Calculated properties

crystal, space group, system, theory, remark, result
TaPt2SSe5, "P3m1, No. 156", -, r2SCAN+D3(BJ), -, softest optical mode frequency at q = 0 (negative if unstable) 20.00 cm⁻¹
Ti-Pd compound TiPd, "P4/nmm, No. 129", -, PET-OMat-S (machine-learned potential), -, softest optical mode frequency at q = 0 (negative if unstable) 113.8 cm⁻¹
Al3AsSb2, "P3m1, No. 156", -, DFT-r2SCAN, -, softest optical mode frequency at q = 0 (negative if unstable) 50.62 cm⁻¹; orientation-averaged phonon thermal conductivity at 300 K 38.97 W/(m K); lattice thermal conductivity parallel to c (300 K) 34.41 W/(m K); Tr(κL)/3 at 300 K with zero isotopic mass variance 39.98 W/(m K)
Lu2C3N6, "R-3c, No. 167", -, DFT-r2SCAN, -, softest optical mode frequency at q = 0 (negative if unstable) 52.03 cm⁻¹
titanium niobium silicide Ti2NbSi2, "P4/mbm, No. 127", -, DFT-r2SCAN, -, softest optical mode frequency at q = 0 (negative if unstable) 121.9 cm⁻¹
Sc6AlN7, Immm, -, DFT-PBEsol, doubtful: the smearing may have much effect on the result, softest optical mode frequency at q = 0 (negative if unstable) 84.86 cm⁻¹
silver copper indium telluride AgCuIn2Te4, "I-4, No. 82", at 4 GPa, PET-MAD-S 1.6 (machine-learned potential), -, softest optical mode frequency at q = 0 (negative if unstable) 28.99 cm⁻¹
K4IBrCl2F4, "Amm2, No. 38", -, DFT-r2SCAN, -, softest optical mode frequency at q = 0 (negative if unstable) 37.24 cm⁻¹; mean clamped-ion dielectric constant 2.551; long-wavelength index of refraction (isotropic average) 1.597
Al2WO6, P-31m, -3.6% biaxial strain in the (0001) plane, DFT-PBEsol, -, softest optical mode frequency at q = 0 (negative if unstable) 267.7 cm⁻¹; mean clamped-ion dielectric constant 5.293; long-wavelength index of refraction (isotropic average) 2.301; ne − no 0.252
alpha-Ti, -, -0.5% uniaxial strain along [11-20], AM05, -, softest optical mode frequency at q = 0 (negative if unstable) 126.9 cm⁻¹
HgZn4SSe4, R3m, +0.5% biaxial strain in the (10-10) plane, DFT-PBEsol, -, softest optical mode frequency at q = 0 (negative if unstable) 22.29 cm⁻¹
Ge2As2S2Te3, "R3m, No. 160", -, r2SCAN+rVV10, -, softest optical mode frequency at q = 0 (negative if unstable) -92.03 cm⁻¹
calcium scandium oxide Ca3Sc4O9, "R3, No. 146", on the lattice of Sr3Sc4O9, DFT-r2SCAN, -, softest optical mode frequency at q = 0 (negative if unstable) 81.21 cm⁻¹; mean clamped-ion dielectric constant 3.941; long-wavelength index of refraction (isotropic average) 1.985; ne − no 0.016
Sc-Ti-In compound Sc3TiIn4, "I4/mmm, No. 139", on the lattice of LuSc3In4, DFT-r2SCAN, -, softest optical mode frequency at q = 0 (negative if unstable) 35.42 cm⁻¹
Hf-Ti-Au compound HfTiAu, "P4/nmm, No. 129", -, DFT-PBEsol, -, softest optical mode frequency at q = 0 (negative if unstable) 64.29 cm⁻¹
InVO4, F-43m, -, DFT-r2SCAN, -, softest optical mode frequency at q = 0 (negative if unstable) -56.05 cm⁻¹
copper tin telluride Cu2SnTe3, "Imm2, No. 44", -0.8% biaxial strain in the (001) plane, DFT-PBEsol, -, softest optical mode frequency at q = 0 (negative if unstable) 45.39 cm⁻¹
Fe-Cu compound Fe3Cu, "I4/mmm, No. 139", -, DFT-HSE06, -, softest optical mode frequency at q = 0 (negative if unstable) 161.0 cm⁻¹
γ-InSe, -, +2.4% biaxial strain in the (0001) plane, PET-OMat-S+D3(BJ) (machine-learned potential), -, softest optical mode frequency at q = 0 (negative if unstable) 41.34 cm⁻¹
Co2PdSn4, R-3m, +1.5% biaxial strain in the (0001) plane, MACE-MPA-0 (machine-learned potential), -, softest optical mode frequency at q = 0 (negative if unstable) 76.55 cm⁻¹
InAl2P2Sb, "I-4m2, No. 119", -, DFT-PBEsol, -, softest optical mode frequency at q = 0 (negative if unstable) 66.92 cm⁻¹
V-Cr compound V3Cr, "Fm-3m, No. 225", -, DFT (LDA), -, softest optical mode frequency at q = 0 (negative if unstable) 253.2 cm⁻¹
B2NP, "Pmc2_1, No. 26", +1.2% biaxial strain in the (001) plane, DFT-r2SCAN, -, softest optical mode frequency at q = 0 (negative if unstable) 259.9 cm⁻¹; orientation-averaged phonon thermal conductivity at 300 K 80.91 W/(m K); Tr(κL)/3 at 300 K with zero isotopic mass variance 86.44 W/(m K)
Ti-Ta-Ga-Al compound TiTaGaAl, "Pmmm, No. 47", -, HISS, -, softest optical mode frequency at q = 0 (negative if unstable) 157.6 cm⁻¹